[optB88-vdW//rev-vdW-DF2] NO_ads → N_ads + O_ads on the (111) surface of molybdenum (remark: not checked against measurements): ΔE of reaction with adsorbates at infinite separation = -2.76 eV
[RPBE//rev-vdW-DF2] the reaction CH2OH* → CHOH* + H* on Ru(0001) (remark: not checked against measurements): ΔE of reaction with adsorbates at infinite separation = -0.20 eV
[RPBE//r²SCAN+rVV10] clean W(110), reaction AlMe2(OiPr) → AlC4H10O* + CH3* (AlMe2(OiPr) = isopropoxodimethylaluminium), cell footprint 1.13 nm² (remark: not checked against measurements): annealed-surface reaction energy, separated reactants to adsorbed products = -1.36 eV
[optB88-vdW//rev-vdW-DF2] formation of atomic silicon and hexafluoroacetylacetonate from SiOC(CF3)(CHC(CF3)(O)) on Ir(111) (all species adsorbed), hfac: hexafluoroacetylacetonate (remark: not checked against measurements): ΔE of reaction with adsorbates at infinite separation = 0.37 eV
[PBE0-D3(BJ) on r²SCAN+rVV10 geometries] Si52N56H16 model of Si-rich a-SiN:H with 13% hydrogen content, reaction Si-N + H2O → Si-OH + H-N of one molecule with one Si-N bond, at one 1.73 Å bond picked as typical, with the attacked Si bonded to 1 H, 2 N and 1 Si, and the leaving N to 3 Si at angles of 108° and 127° to the bond (remark: the same calculation in r2SCAN+rVV10 missed its lab check on reaction energies; the glass is a bond-switching model; the attacked bond doesn't fully break): net reaction energy E_rxn (reference: molecule in vacuum and empty glass matrix, negative values favorable) = 0.46 eV
[RPBE//rev-vdW-DF2] *CCHC → *CCC + *H on Al3Ta(110) (Al-terminated) (remark: not checked against measurements): ΔE of reaction with adsorbates at infinite separation = 0.11 eV
[rev-vdW-DF2] the reaction CH3NCH2* → CH2NCH2* + H* on Si-terminated tetragonal MoSi2(112) (remark: not checked against measurements): ΔE of reaction with adsorbates at infinite separation = -0.43 eV
[RPBE//rev-vdW-DF2] reaction Ru(acac)2* → Ru(acac)* + acac* on Ru/Si-terminated CsCl-type RuSi(110), acac: acetylacetonate (remark: this method puts whole depositions too far uphill): ΔE of reaction with adsorbates at infinite separation = -0.53 eV